{"formula": "BaAgSi(11-20) surface", "sg": "No. 194", "case": "6.6-Å-thick slab", "xc": "MS0", "density of states within about 0.2 eV of the Fermi level [states/eV per atom]": 0.628}
{"formula": "Sc3Pd2(100) surface", "sg": "No. 127", "case": "3.6-Å-thick slab", "xc": "GGA-PBEsol", "density of states within about 0.2 eV of the Fermi level [states/eV per atom]": 1.166}
{"formula": "Co2PtNi2", "case": "(001)-oriented film, t_film ≈ 8 Å, surface ∥ parent {110}_tet, Mn replacing the outermost Co", "xc": "GGA-PBEsol", "density of states within about 0.2 eV of the Fermi level [states/eV per atom]": 1.082, "spin polarisation near the Fermi level [%]": -40.69, "largest spin moment on one atom [μB]": 3.884}
{"formula": "VAl5", "case": "(10-10)-oriented film, approximately 13 Å in thickness, {11-20}-oriented in the parent hexagonal frame, thallium in place of the outermost aluminum", "xc": "GGA-PBEsol", "density of states within about 0.2 eV of the Fermi level [states/eV per atom]": 0.587, "spin polarisation near the Fermi level [%]": 4.57, "largest spin moment on one atom [μB]": 2.240}
{"formula": "CrCo4(001) surface", "sg": "No. 87", "case": "6.9-Å-thick slab", "xc": "r²SCAN", "remark": "doubtful: the cells may be in different spin or electronic states, so their differences needn't come from the stated change", "density of states within about 0.2 eV of the Fermi level [states/eV per atom]": 0.889, "spin polarisation near the Fermi level [%]": -32.82, "largest spin moment on one atom [μB]": 3.577}
{"formula": "Mg4In3Ga(110) surface", "sg": "No. 123", "case": "6.8-Å-thick slab", "xc": "HSE", "density of states within about 0.2 eV of the Fermi level [states/eV per atom]": 0.452}
{"formula": "YIr2GaSi(100) surface", "sg": "No. 129", "case": "10.2-Å-thick slab", "xc": "OFR2", "density of states within about 0.2 eV of the Fermi level [states/eV per atom]": 0.636}
{"formula": "CrB4", "sg": "Pnnm", "case": "(001) surface, 5.7 Å film", "xc": "HSE", "density of states within about 0.2 eV of the Fermi level [states/eV per atom]": 0.370}
{"formula": "CaPd2InGa", "sg": "P4/nmm", "case": "(100) surface, 4.3 Å film", "xc": "HSEsol", "density of states within about 0.2 eV of the Fermi level [states/eV per atom]": 0.408}
{"formula": "Ru3Rh2CoAl6(001) surface", "sg": "No. 71", "case": "12.5-Å-thick slab", "xc": "WC", "density of states within about 0.2 eV of the Fermi level [states/eV per atom]": 0.544}
{"formula": "Ti4Pd(001) surface", "sg": "No. 139", "case": "8.5-Å-thick slab", "xc": "GGA-PBEsol", "density of states within about 0.2 eV of the Fermi level [states/eV per atom]": 1.232}
{"formula": "YNbN2(11-20) surface", "sg": "No. 194", "case": "4.7-Å-thick slab", "xc": "GGA-PBEsol", "density of states within about 0.2 eV of the Fermi level [states/eV per atom]": 0.602}
{"formula": "YPtZnAl2", "sg": "No. 107", "xc": "HSE", "density of states within about 0.2 eV of the Fermi level [states/eV per atom]": 0.410}
{"formula": "AuAg4In", "sg": "No. 65", "xc": "r²SCAN", "density of states within about 0.2 eV of the Fermi level [states/eV per atom]": 0.279}
{"formula": "NbWS3Se", "sg": "No. 6", "xc": "optB88-vdW", "density of states within about 0.2 eV of the Fermi level [states/eV per atom]": 0.451}
{"formula": "BaNi3", "sg": "P63/mmc", "xc": "GGA-PBEsol", "density of states within about 0.2 eV of the Fermi level [states/eV per atom]": 0.927, "shear modulus (Hill average) [GPa]": 33.97, "Young's modulus (Hill average) [GPa]": 89.46, "elastic constant C11 [GPa]": 207.4, "elastic constant C12 [GPa]": 66.51, "elastic constant C13 [GPa]": 21.36}
{"formula": "Sc2TiMnSi2(001) surface", "sg": "No. 115", "case": "21.1-Å-thick slab", "xc": "r²SCAN", "remark": "doubtful", "density of states within about 0.2 eV of the Fermi level [states/eV per atom]": 0.530, "spin polarisation near the Fermi level [%]": -23.19, "largest spin moment on one atom [μB]": 3.176}
{"formula": "Ta2Mo2C3(010) surface", "sg": "No. 12", "case": "4.6-Å-thick slab", "xc": "AM05", "remark": "doubtful", "density of states within about 0.2 eV of the Fermi level [states/eV per atom]": 0.584}
{"formula": "tetragonal SrNbO3", "xc": "r²SCAN", "density of states within about 0.2 eV of the Fermi level [states/eV per atom]": 0.266}
{"formula": "Cu2P(111) surface", "sg": "No. 225", "case": "6.2-Å-thick slab", "xc": "GGA-PBEsol", "density of states within about 0.2 eV of the Fermi level [states/eV per atom]": 0.818}
{"formula": "CaAu2Zn5(100) surface", "sg": "No. 71", "case": "9.5-Å-thick slab", "xc": "HISS", "density of states within about 0.2 eV of the Fermi level [states/eV per atom]": 0.382}
{"formula": "LaPdGeP", "sg": "P4/nmm", "xc": "r2SCAN+SOC", "density of states within about 0.2 eV of the Fermi level [states/eV per atom]": 0.453}
{"formula": "Hf2Zr2C3(001) surface", "sg": "No. 2", "case": "11.2-Å-thick slab", "xc": "r2SCAN+SOC", "density of states within about 0.2 eV of the Fermi level [states/eV per atom]": 0.618}
{"formula": "Ta3TiC4(100) surface", "sg": "No. 139", "case": "11.0-Å-thick slab", "xc": "TM", "density of states within about 0.2 eV of the Fermi level [states/eV per atom]": 0.411}
{"formula": "NiBi3(010) surface", "sg": "No. 62", "case": "8.2-Å-thick slab", "xc": "HSE", "density of states within about 0.2 eV of the Fermi level [states/eV per atom]": 0.313}
{"formula": "TiIn", "case": "(001) film, about 10 Å thick ({10-10} on the underlying hexagonal axes), with Ga for the outermost In", "xc": "SOGGA", "density of states within about 0.2 eV of the Fermi level [states/eV per atom]": 1.194, "spin polarisation near the Fermi level [%]": -16.18, "largest spin moment on one atom [μB]": 0.751}
{"formula": "MgPd2Sb", "sg": "Fm-3m", "case": "(110) surface, 9.1 Å film", "xc": "WC", "remark": "doubtful", "density of states within about 0.2 eV of the Fermi level [states/eV per atom]": 0.339}
{"formula": "SrMnSi", "sg": "P4/nmm", "case": "(100) surface, 3.9 Å film", "xc": "PBEsol+SOC", "density of states within about 0.2 eV of the Fermi level [states/eV per atom]": 0.829, "largest spin moment on one atom [μB]": 2.658, "largest orbital moment on one atom, in size [μB]": 0.014}
{"formula": "MnCu4In(10-10) surface", "sg": "No. 186", "case": "12.7-Å-thick slab", "xc": "r²SCAN", "density of states within about 0.2 eV of the Fermi level [states/eV per atom]": 0.370, "spin polarisation near the Fermi level [%]": -9.90}
{"formula": "CaYPt2(110) surface", "sg": "No. 123", "case": "7.3-Å-thick slab", "xc": "r²SCAN", "remark": "doubtful", "density of states within about 0.2 eV of the Fermi level [states/eV per atom]": 0.569}
{"formula": "Nb4VGa3", "sg": "I4/mcm", "case": "(101) surface, 8.9 Å film", "xc": "GGA-PBEsol", "density of states within about 0.2 eV of the Fermi level [states/eV per atom]": 0.955}
{"formula": "RuRhCoAl", "sg": "No. 156", "xc": "r2SCAN+rVV10", "density of states within about 0.2 eV of the Fermi level [states/eV per atom]": 0.577, "mean Fermi velocity [10⁵ m/s]": 4.220, "spin polarisation near the Fermi level [%]": -17.05, "largest spin moment on one atom [μB]": 2.123}